First-principles data

With PBE0@PBE, we obtain for Hf4Sn2SiGeO16 [Pmmm, #47] a theoretical band gap of 4.41 eV.